Calculated properties

C, sheet, -1% uniaxial strain in its plane, at right angles to a shortest lattice vector
functional: PW91
workfunction: 4.46 eV